DFT results

- Rb2SrPa2O7 [#139]: r2SCAN shifted to the HSE06 gap + spin-orbit coupling ordinary refractive index at 589 nm 1.85, refractive index nc at 589 nm 1.90
- Tl2Y2Te3S [#156]: r2SCAN+rVV10 shifted to the HSE06 gap ordinary refractive index at 589 nm 3.24, refractive index nc at 589 nm 3.37
- C12H9CdCl2N3 [#2]: r2SCAN+rVV10 shifted to the HSE06 gap refractive index at 589 nm for light polarized at 33° to a 1.66, refractive index at 24° from [001] at a wavelength of 589 nm 1.99, n(589 nm) at 40° from the b axis 2.36
- InAlO3 [#148]: r2SCAN shifted to the HSE06 gap ordinary refractive index at 589 nm 1.91, refractive index nc at 589 nm 1.92